With PBEsol, we obtain for randomly placed Si atoms on Al sites in cubic AlRu (Pm-3m) (6.1 per 100 lattice sites, or 12% of the Al sites) a shortest distance from Si to the nearest Si of 3.00 Å, a shortest distance from Si to the nearest Al of 2.94 Å, a shortest distance from Si to the nearest Ru of 2.47 Å, a shortest distance from Al to the nearest Al of 2.89 Å, a shortest distance from Al to the nearest Ru of 2.52 Å and a shortest distance from Ru to the nearest Ru of 2.72 Å.